DFT results

| crystal | case | functional | remark | result |
|---|---|---|---|---|
| supported Nb_4 cluster on a single layer of WSe₂ | lowest-energy geometry found, no chemical reaction with the support | GGA-PBEsol | the same calculation in r2SCAN+rVV10 missed its lab check | per-atom dissociation energy of the supported cluster into isolated adatoms 2.48 eV; binding energy of one atom to the rest of the adsorbed cluster, relative to an isolated adatom (positive if bound) 3.39 eV; E_form per atom (vs. bulk metal) 2.97 eV; dissociation energy into adsorbed 2-atom and 2-atom clusters 4.62 eV |
| Co_6/SiO₂(101) (α-cristobalite, 4.9 Si-CH₃ nm⁻²) | lowest-energy geometry found, no chemical reaction with the support | r2SCAN+rVV10 | this method missed its lab check; rests on an intact structure that is metastable against reacting with the surface | per-atom dissociation energy of the supported cluster into isolated adatoms 2.00 eV; binding energy per atom relative to free atoms (positive = bound) 2.54 eV; dissociation energy into adsorbed 4-atom and 2-atom clusters 3.97 eV; dissociation energy into adsorbed 3-atom and 3-atom clusters 4.50 eV |
| adsorbed iridium cluster of 3 atoms on clean α-Al₂O₃(0001) | lowest-energy geometry found, no chemical reaction with the support | r2SCAN+rVV10 | this method missed its lab check; the flat form isn't level | per-atom dissociation energy of the supported cluster into isolated adatoms 2.05 eV; binding energy of one atom to the rest of the adsorbed cluster, relative to an isolated adatom (positive if bound) 2.97 eV; E_form per atom (vs. bulk metal) 3.33 eV; binding energy per atom relative to free atoms (positive = bound) 4.25 eV |
| Rh_5 on clean β-Si₃N₄(0001) | lowest-energy geometry found, no chemical reaction with the support | GGA-PBEsol | the same calculation in r2SCAN+rVV10 missed its lab check; the surface is metastable, as it has a lower form; the flat form isn't level | per-atom dissociation energy of the supported cluster into isolated adatoms 0.07 eV; binding energy of one atom to the rest of the adsorbed cluster, relative to an isolated adatom (positive if bound) 0.23 eV; E_form per atom (vs. bulk metal) 0.73 eV; binding energy per atom relative to free atoms (positive = bound) 5.95 eV; dissociation energy into adsorbed 3-atom and 2-atom clusters -0.33 eV |
| 3-atom palladium nucleus on the graphene surface | lowest-energy geometry found, no chemical reaction with the support | GGA-PBEsol | the same calculation in r2SCAN+rVV10 missed its lab check | per-atom dissociation energy of the supported cluster into isolated adatoms 0.52 eV; binding energy of one atom to the rest of the adsorbed cluster, relative to an isolated adatom (positive if bound) 0.93 eV; E_form per atom (vs. bulk metal) 2.38 eV; binding energy per atom relative to free atoms (positive = bound) 2.06 eV |
| Rh_6/TiN(100) (clean surface) | lowest-energy geometry found, no chemical reaction with the support | RPBE | the same calculation in r2SCAN+rVV10 missed its lab check; a larger cell may hold a lower, longer shape | per-atom dissociation energy of the supported cluster into isolated adatoms 0.68 eV; binding energy of one atom to the rest of the adsorbed cluster, relative to an isolated adatom (positive if bound) 0.66 eV; E_form per atom (vs. bulk metal) 1.08 eV; binding energy per atom relative to free atoms (positive = bound) 3.90 eV; dissociation energy into adsorbed 4-atom and 2-atom clusters 1.48 eV; dissociation energy into adsorbed 3-atom and 3-atom clusters 1.76 eV |
| Al(111)-supported Mo2 cluster | lowest-energy geometry found, no chemical reaction with the support | RPBE | the same calculation in r2SCAN+rVV10 missed its lab check; rests on an intact structure that is metastable against reacting with the surface | per-atom dissociation energy of the supported cluster into isolated adatoms 0.90 eV; binding energy of one atom to the rest of the adsorbed cluster, relative to an isolated adatom (positive if bound) 1.81 eV; E_form per atom (vs. bulk metal) 2.09 eV; binding energy per atom relative to free atoms (positive = bound) 3.56 eV |
| a 2-atom Cu cluster on bare Ge(100), with buckled dimers (p(2×2)) | lowest form found, unreacted with the surface | r2SCAN+rVV10 | this method missed its lab check; an atom lies within the surface | per-atom dissociation energy of the supported cluster into isolated adatoms 0.39 eV; binding energy of one atom to the rest of the adsorbed cluster, relative to an isolated adatom (positive if bound) 0.79 eV; E_form per atom (vs. bulk metal) 0.70 eV; binding energy per atom relative to free atoms (positive = bound) 3.43 eV |
| Au_6 cluster adsorbed on a freestanding MoS₂ monolayer with a top-side S vacancy concentration of 1/16 | lowest-energy geometry found, no chemical reaction with the support | r2SCAN+rVV10 | this method missed its lab check; each separated part has a vacancy of its own | per-atom dissociation energy of the supported cluster into isolated adatoms -0.53 eV; binding energy of one atom to the rest of the adsorbed cluster, relative to an isolated adatom (positive if bound) -0.93 eV; dissociation energy into adsorbed 4-atom and 2-atom clusters -0.16 eV; dissociation energy into adsorbed 3-atom and 3-atom clusters -0.42 eV |
| Ru(0001)-supported Pt3 cluster | lowest-energy geometry found, no chemical reaction with the support | RPBE | the same calculation in r2SCAN+rVV10 missed its lab check | per-atom dissociation energy of the supported cluster into isolated adatoms 0.20 eV; binding energy of one atom to the rest of the adsorbed cluster, relative to an isolated adatom (positive if bound) 0.45 eV; E_form per atom (vs. bulk metal) -0.01 eV; binding energy per atom relative to free atoms (positive = bound) 4.84 eV |
| Ag_6 adsorbed on a 2D h-BN monolayer | lowest-energy geometry found, no chemical reaction with the support | HSE06+D3(BJ)//r2SCAN+rVV10 | the same calculation in r2SCAN+rVV10 missed its lab check | per-atom dissociation energy of the supported cluster into isolated adatoms 1.35 eV; binding energy per atom relative to free atoms (positive = bound) 1.58 eV; dissociation energy into adsorbed 4-atom and 2-atom clusters 2.12 eV |
| a 6-atom W cluster on bare θ-TaN(0001), ending in Ta | lowest form found, unreacted with the surface | RPBE | the same calculation in r2SCAN+rVV10 missed its lab check; a larger cell may hold a lower, longer shape | per-atom dissociation energy of the supported cluster into isolated adatoms 0.64 eV; binding energy of one atom to the rest of the adsorbed cluster, relative to an isolated adatom (positive if bound) 0.87 eV; E_form per atom (vs. bulk metal) 1.03 eV; binding energy per atom relative to free atoms (positive = bound) 6.63 eV; dissociation energy into adsorbed 4-atom and 2-atom clusters 0.41 eV; dissociation energy into adsorbed 3-atom and 3-atom clusters 1.01 eV |
| cluster of 4 ruthenium atoms on the otherwise adsorbate-free (110) face of rutile TiO₂ | lowest-energy geometry found, no chemical reaction with the support | GGA-PBEsol | the same calculation in r2SCAN+rVV10 missed its lab check; depends on the slab's thickness | per-atom dissociation energy of the supported cluster into isolated adatoms 1.72 eV; binding energy of one atom to the rest of the adsorbed cluster, relative to an isolated adatom (positive if bound) 2.91 eV; E_form per atom (vs. bulk metal) 2.74 eV; binding energy per atom relative to free atoms (positive = bound) 5.03 eV; dissociation energy into adsorbed 2-atom and 2-atom clusters 1.95 eV |
| supported Pt_2 cluster on a single layer of WS₂ | lowest-energy geometry found, no chemical reaction with the support | rev-vdW-DF2 | the same calculation in r2SCAN+rVV10 missed its lab check | per-atom dissociation energy of the supported cluster into isolated adatoms 0.26 eV; binding energy of one atom to the rest of the adsorbed cluster, relative to an isolated adatom (positive if bound) 0.51 eV; E_form per atom (vs. bulk metal) 2.86 eV |
| W(110)-supported Pt4 cluster | lowest-energy geometry found, no chemical reaction with the support | RPBE | the same calculation in r2SCAN+rVV10 missed its lab check | per-atom dissociation energy of the supported cluster into isolated adatoms 0.05 eV; binding energy of one atom to the rest of the adsorbed cluster, relative to an isolated adatom (positive if bound) 0.12 eV; E_form per atom (vs. bulk metal) -1.10 eV; binding energy per atom relative to free atoms (positive = bound) 5.93 eV; dissociation energy into adsorbed 2-atom and 2-atom clusters 0.25 eV |
| W_3/TaC(100) (clean surface) | lowest-energy geometry found, no chemical reaction with the support | GGA-PBEsol | the same calculation in r2SCAN+rVV10 missed its lab check | per-atom dissociation energy of the supported cluster into isolated adatoms 1.60 eV; binding energy of one atom to the rest of the adsorbed cluster, relative to an isolated adatom (positive if bound) 2.22 eV; E_form per atom (vs. bulk metal) 2.40 eV; binding energy per atom relative to free atoms (positive = bound) 6.74 eV |
| supported Mo_4 cluster on 1L HfS₂ (1T polytype) | lowest-energy geometry found, no chemical reaction with the support | HSE06+D3(BJ)//r2SCAN+rVV10 | the same calculation in r2SCAN+rVV10 missed its lab check; rests on an intact structure that is metastable against reacting with the surface; the program warned about an electronic state | per-atom dissociation energy of the supported cluster into isolated adatoms 0.16 eV; binding energy per atom relative to free atoms (positive = bound) 3.47 eV; dissociation energy into adsorbed 2-atom and 2-atom clusters 2.36 eV |
| a 3-atom W cluster on Ta(110) | lowest form found, unreacted with the surface | GGA-PBEsol | the same calculation in r2SCAN+rVV10 missed its lab check | per-atom dissociation energy of the supported cluster into isolated adatoms 0.51 eV; binding energy of one atom to the rest of the adsorbed cluster, relative to an isolated adatom (positive if bound) 0.96 eV; E_form per atom (vs. bulk metal) 1.40 eV; binding energy per atom relative to free atoms (positive = bound) 7.75 eV |
| Cu(100)-supported Ni5 cluster | lowest-energy geometry found, no chemical reaction with the support | r2SCAN+rVV10 | this method missed its lab check | per-atom dissociation energy of the supported cluster into isolated adatoms 0.59 eV; E_form per atom (vs. bulk metal) 0.84 eV; binding energy per atom relative to free atoms (positive = bound) 4.01 eV; dissociation energy into adsorbed 3-atom and 2-atom clusters 1.05 eV |
| a 2-atom Ni cluster on bare InP(110) | lowest form found, including any reaction with the surface | GGA-PBEsol | the same calculation in r2SCAN+rVV10 missed its lab check; an atom lies within the surface; it reacts with the surface, and a lower structure may well be missing | per-atom dissociation energy of the supported cluster into isolated adatoms 0.57 eV; E_form per atom (vs. bulk metal) 0.29 eV; binding energy per atom relative to free atoms (positive = bound) 5.16 eV |
| Mo_4/GaN(101̄0) (clean surface) | lowest-energy geometry found, no chemical reaction with the support | HSE06+D3(BJ)//r2SCAN+rVV10 | the same calculation in r2SCAN+rVV10 missed its lab check; rests on an intact structure that is metastable against reacting with the surface | per-atom dissociation energy of the supported cluster into isolated adatoms 1.22 eV; binding energy per atom relative to free atoms (positive = bound) 3.79 eV; dissociation energy into adsorbed 2-atom and 2-atom clusters 1.10 eV |
| cluster of 4 Cu atoms on pristine, unpassivated wurtzite ZnO(101̄0) | lowest-energy geometry found, no chemical reaction with the support | rev-vdW-DF2 | the same calculation in r2SCAN+rVV10 missed its lab check; the flat form isn't level | per-atom dissociation energy of the supported cluster into isolated adatoms 0.77 eV; binding energy of one atom to the rest of the adsorbed cluster, relative to an isolated adatom (positive if bound) 1.06 eV; E_form per atom (vs. bulk metal) 1.04 eV; binding energy per atom relative to free atoms (positive = bound) 2.55 eV; dissociation energy into adsorbed 2-atom and 2-atom clusters 0.72 eV |
| a 3-atom Pt cluster on Mo(110) | lowest form found, unreacted with the surface | RPBE | the same calculation in r2SCAN+rVV10 missed its lab check | per-atom dissociation energy of the supported cluster into isolated adatoms 0.03 eV; binding energy of one atom to the rest of the adsorbed cluster, relative to an isolated adatom (positive if bound) 0.11 eV; E_form per atom (vs. bulk metal) -0.89 eV; binding energy per atom relative to free atoms (positive = bound) 5.72 eV |
| Ir(111)-supported Ag4 cluster | lowest-energy geometry found, no chemical reaction with the support | r2SCAN+rVV10 | this method missed its lab check | per-atom dissociation energy of the supported cluster into isolated adatoms 0.13 eV; binding energy of one atom to the rest of the adsorbed cluster, relative to an isolated adatom (positive if bound) 0.20 eV; E_form per atom (vs. bulk metal) 0.08 eV; binding energy per atom relative to free atoms (positive = bound) 3.09 eV; dissociation energy into adsorbed 2-atom and 2-atom clusters 0.35 eV |
| 3-atom cobalt nucleus on the clean monoclinic HfO₂(1̄11) surface | lowest-energy geometry found, no chemical reaction with the support | rev-vdW-DF2 | the same calculation in r2SCAN+rVV10 missed its lab check; rests on an intact structure that is metastable against reacting with the surface | per-atom dissociation energy of the supported cluster into isolated adatoms 1.32 eV; binding energy of one atom to the rest of the adsorbed cluster, relative to an isolated adatom (positive if bound) 2.09 eV |
| cluster of 4 Cu atoms on Si(111) with each top Si atom bonded to one CH₃ | lowest-energy geometry found, no chemical reaction with the support | r2SCAN+rVV10 | this method missed its lab check; an atom lies within the surface; includes the cost of raising sunken adatoms to the surface | per-atom dissociation energy of the supported cluster into isolated adatoms -0.31 eV |
| adsorbed ruthenium cluster of 2 atoms on clean α-MoO₃(010) | lowest-energy geometry found, no chemical reaction with the support | rev-vdW-DF2 | the same calculation in r2SCAN+rVV10 missed its lab check | per-atom dissociation energy of the supported cluster into isolated adatoms 0.75 eV; binding energy of one atom to the rest of the adsorbed cluster, relative to an isolated adatom (positive if bound) 1.51 eV; E_form per atom (vs. bulk metal) 2.21 eV; binding energy per atom relative to free atoms (positive = bound) 4.95 eV |
| Ir_5 on clean β-Mo₂N(001) | lowest-energy geometry found, no chemical reaction with the support | r2SCAN+rVV10 | this method missed its lab check; rests on an intact structure that is metastable against reacting with the surface; the slab's magnetism may be an artefact | per-atom dissociation energy of the supported cluster into isolated adatoms 0.21 eV; binding energy of one atom to the rest of the adsorbed cluster, relative to an isolated adatom (positive if bound) 0.56 eV; E_form per atom (vs. bulk metal) 0.95 eV; binding energy per atom relative to free atoms (positive = bound) 6.63 eV; dissociation energy into adsorbed 3-atom and 2-atom clusters 1.72 eV |
| a 3-atom Ir cluster on Co(0001) | lowest form found, unreacted with the surface | RPBE | the same calculation in r2SCAN+rVV10 missed its lab check | per-atom dissociation energy of the supported cluster into isolated adatoms 0.35 eV; binding energy of one atom to the rest of the adsorbed cluster, relative to an isolated adatom (positive if bound) 0.72 eV; E_form per atom (vs. bulk metal) 1.20 eV; binding energy per atom relative to free atoms (positive = bound) 5.32 eV |
| 2-atom Rh cluster on bare C54-TiSi2(001) | energetically lowest form found, including reactive binding to the surface | r2SCAN+rVV10 | this method missed its lab check; may include a change of the surface itself; it reacts with the surface, and a lower structure may well be missing; the thin slab distorts; the surface is metastable, as it has a lower form | per-atom dissociation energy of the supported cluster into isolated adatoms -0.69 eV |
| Cu_6/AlN(101̄0) (clean surface) | lowest-energy geometry found, no chemical reaction with the support | rev-vdW-DF2 | the same calculation in r2SCAN+rVV10 missed its lab check; the flat form isn't level | per-atom dissociation energy of the supported cluster into isolated adatoms 0.76 eV; binding energy of one atom to the rest of the adsorbed cluster, relative to an isolated adatom (positive if bound) 0.95 eV; E_form per atom (vs. bulk metal) 0.70 eV; binding energy per atom relative to free atoms (positive = bound) 2.90 eV; dissociation energy into adsorbed 4-atom and 2-atom clusters 1.04 eV; dissociation energy into adsorbed 3-atom and 3-atom clusters 1.02 eV |
| Pt_4/MgO(100) (clean surface) | lowest-energy geometry found, no chemical reaction with the support | rev-vdW-DF2 | the same calculation in r2SCAN+rVV10 missed its lab check | per-atom dissociation energy of the supported cluster into isolated adatoms 1.15 eV; binding energy of one atom to the rest of the adsorbed cluster, relative to an isolated adatom (positive if bound) 1.78 eV; E_form per atom (vs. bulk metal) 2.10 eV; dissociation energy into adsorbed 2-atom and 2-atom clusters 2.95 eV |